Compound & System & Functional & Remark & Orientationally averaged static electronic polarizability [Å³] \\
\hline
gaseous GeCl3(OEt) & name: trichloro(ethoxy)germane & ωB97M-V without VV10//ωB97X-D3(BJ) & not checked against measurements & 14.8 \\
gaseous CClBrI & name: bromochloroiodomethyl radical & ωB97M-V without VV10//ωB97X-D3(BJ) & not checked against measurements & 12.5 \\
gaseous TiCp(OH)2 & name: (cyclopentadienyl)dihydroxotitanium & ωB97M-V without VV10//ωB97X-D3(BJ) & not checked against measurements & 13.6 \\
gaseous GaHEt2 & name: diethylhydridogallium & ωB97M-V without VV10//ωB97X-D3(BJ) & not checked against measurements & 12.2 \\